Simulation summary

HSE06 on r2SCAN geometries gives an O atom (bonded to 2 In and 2 Ga; 3.19 Å from the defect) at interstitial H (charge -1; as a hydroxyl; nearest metals In at 2.3 Å, Ga at 2.5 Å, Ga at 2.6 Å, Ga at 2.7 Å and Zn at 3.0 Å) in amorphous In-Ga-Zn-O (In:Ga:Zn = 2:3:1) (remark: such values missed their lab check; a learned potential made the glass; metals trap two of the electrons, and in HSE06 such forms are almost never as stable as charge +1; includes a lasting rearrangement of the glass) a quadrupole coupling C_Q of ¹⁷O of 2.92 MHz. r2SCAN meta-GGA gives an O atom (bonded to 2 In and 2 Zn at 1.88 to 2.22 Å) in amorphous In-Ga-Zn oxide (In:Ga:Zn = 2:1:3) (defect-free, quenched sample 3) (remark: such values missed their lab check; a learned potential made the glass) a quadrupole coupling C_Q of ¹⁷O of 3.25 MHz and a field-gradient asymmetry η of 0.41. LAK on r2SCAN geometries gives an O atom (bonded to 1 In and 3 Zn; to 1 In and 2 Zn without the defect; 3.99 Å from the defect) at interstitial H (charge +1; as a hydroxyl; nearest metals Zn at 2.4 Å, Zn at 2.5 Å, Zn at 2.5 Å, Zn at 2.7 Å and In at 3.2 Å) in amorphous In-Ga-Zn-O (In:Ga:Zn = 1:1:4) (remark: such values missed their lab check; a learned potential made the glass) a quadrupole coupling C_Q of ¹⁷O of 1.46 MHz. LAK on r2SCAN geometries predicts that an O atom (bonded to 1 In and 3 Zn; 3.91 Å from the defect) at interstitial H (charge +1; as a hydroxyl; nearest metals Zn at 2.3 Å, Zn at 2.5 Å, Zn at 2.5 Å, In at 2.6 Å and Zn at 2.7 Å) in amorphous In-Zn-O with In:Zn = 1:2 (remark: such values missed their lab check; a learned potential made the glass) has a quadrupole coupling C_Q of ¹⁷O of 1.50 MHz. HSE06 on r2SCAN geometries gives an O atom (bonded to 1 Ga and 2 Zn; to 1 Ga and 3 Zn without the defect; 2.52 Å from the defect) at an O vacancy holding two H (charge 0; as two H on metals; the missing O was bonded to 1 Ga and 3 Zn; nearest metals Zn at 1.6 Å, Ga at 2.0 Å, Zn at 2.2 Å, Zn at 2.3 Å and Ga at 3.3 Å) in amorphous Ga-Zn-O with Ga:Zn = 1:5 (remark: such values missed their lab check; a learned potential made the glass) a quadrupole coupling C_Q of ¹⁷O of 5.16 MHz. r2SCAN meta-GGA gives an O atom (bonded to 2 In and 2 Zn at 1.96 to 2.18 Å) in amorphous In-Zn-O with In:Zn = 1:3 (defect-free, melt-quenched sample 6) (remark: such values missed their lab check; a learned potential made the glass) a quadrupole coupling C_Q of ¹⁷O of 1.12 MHz and a field-gradient asymmetry η of 0.47. LAK on r2SCAN geometries gives an O atom (neighbours In at 2.14 Å (which has 6 O), In at 2.16 Å (6 O), In at 2.17 Å (5 O), In at 2.21 Å (5 O); 3.04 Å from the defect) at an O vacancy (charge 0; the missing O was bonded to 3 In; nearest metals In at 2.3 Å, In at 2.3 Å, In at 2.4 Å, In at 2.8 Å and In at 3.2 Å) in amorphous In-Zn-O with In:Zn = 5:1 (remark: such values missed their lab check; a learned potential made the glass) a quadrupole coupling C_Q of ¹⁷O of 1.16 MHz and a field-gradient asymmetry η of 0.63. r2SCAN meta-GGA gives an O atom (bonded to 1 Ga and 3 Zn; 2.46 Å from the defect) at an O vacancy with one H 4.0 Å away (charge -1; as H on metal; the missing O was bonded to 2 Ga and 2 Zn; the metals nearest to the vacant site are Ga at 1.3 Å, Zn at 1.8 Å, Zn at 2.0 Å, Zn at 3.1 Å and Ga at 3.6 Å) in amorphous In-Ga-Zn oxide (In:Ga:Zn = 1:3:6) (remark: such values missed their lab check; a learned potential made the glass; metals trap two of the electrons, and in HSE06 such forms are almost never as stable as charge +1; includes a lasting rearrangement of the glass) a quadrupole coupling C_Q of ¹⁷O of 1.12 MHz and a field-gradient asymmetry η of 0.53. LAK on r2SCAN geometries predicts that an O atom (bonded to 2 Ga and 1 Zn; 3.34 Å from the defect) at an O vacancy (charge +2; the missing O was bonded to 3 Ga and 1 Zn; nearest metals Ga at 2.4 Å, Ga at 2.4 Å, Ga at 2.5 Å, Zn at 2.7 Å and Zn at 3.0 Å) in amorphous Ga-Zn-O with Ga:Zn = 2:1 (remark: such values missed their lab check; a learned potential made the glass; includes a lasting rearrangement of the glass) has a quadrupole coupling C_Q of ¹⁷O of 5.05 MHz. r2SCAN meta-GGA gives an O atom (bonded to 3 Ga; 3.68 Å from the defect) (the lower in coupling of 2 such) at an O vacancy holding two H (charge 0; as two H on metals; the missing O was bonded to 3 Ga; nearest metals Ga at 1.9 Å, Ga at 2.2 Å, Ga at 2.6 Å, Ga at 2.7 Å and Ga at 2.9 Å) in amorphous Ga2O3 (remark: such values missed their lab check; a learned potential made the glass) a quadrupole coupling C_Q of ¹⁷O of 5.76 MHz and a field-gradient asymmetry η of 0.56. HSE06 on r2SCAN geometries predicts that an O atom (bonded to 1 In and 2 Zn at 1.93 to 1.98 Å) in amorphous In-Zn-O with In:Zn = 1:5 (defect-free, melt-quenched sample 5) (remark: such values missed their lab check; a learned potential made the glass) has a quadrupole coupling C_Q of ¹⁷O of -4.06 MHz. r2SCAN meta-GGA predicts that an O atom (bonded to 3 In and 1 Ga; 3.21 Å from the defect) at an O vacancy holding one H (charge +1; as H on metal; the missing O was bonded to 3 In and 1 Zn; nearest metals In at 2.0 Å, Zn at 2.0 Å, In at 2.3 Å, In at 2.4 Å and Ga at 3.2 Å) in amorphous In-Ga-Zn oxide (In:Ga:Zn = 2:1:1) (remark: such values missed their lab check; a learned potential made the glass) has a quadrupole coupling C_Q of ¹⁷O of 1.72 MHz and a field-gradient asymmetry η of 0.88. r2SCAN meta-GGA predicts that an O atom (bonded to 1 In, 1 Ga and 1 Zn at 1.82 to 2.13 Å) in amorphous In-Ga-Zn-O (In:Ga:Zn = 3:2:1) (defect-free, melt-quenched sample 8) (remark: such values missed their lab check; a learned potential made the glass) has a quadrupole coupling C_Q of ¹⁷O of 3.21 MHz and a field-gradient asymmetry η of 0.77. HSE06 on r2SCAN geometries predicts that an O atom (bonded to 4 In; 3.26 Å from the defect) at interstitial H (charge -1; as H on metal; nearest metals In at 1.8 Å, In at 1.9 Å, In at 2.9 Å, In at 3.0 Å and Ga at 3.7 Å) in amorphous In-Ga oxide (In:Ga = 2:1) (remark: such values missed their lab check; a learned potential made the glass; usually not the lowest form at this charge) has a quadrupole coupling C_Q of ¹⁷O of 3.63 MHz. HSE06 on r2SCAN geometries predicts that an O atom (bonded to 2 In and 1 Ga at 1.85 to 2.49 Å) in amorphous In-Ga-Zn-O (In:Ga:Zn = 4:1:1) (defect-free, melt-quenched sample 7) (remark: such values missed their lab check; a learned potential made the glass) has a quadrupole coupling C_Q of ¹⁷O of 4.47 MHz. r2SCAN meta-GGA predicts that an O atom (neighbours Ga at 1.86 Å (which has 4 O), Ga at 1.93 Å (4 O), Ga at 1.97 Å (4 O); 1.86 Å from the defect) at an O vacancy (charge +2; the missing O was bonded to 2 Ga and 1 Zn; nearest metals Ga at 2.0 Å, Ga at 2.4 Å, Zn at 2.7 Å, Ga at 3.5 Å and Ga at 3.7 Å) in amorphous Ga-Zn-O with Ga:Zn = 1:1 (remark: such values missed their lab check; a learned potential made the glass) has a quadrupole coupling C_Q of ¹⁷O of 6.00 MHz and a field-gradient asymmetry η of 0.07.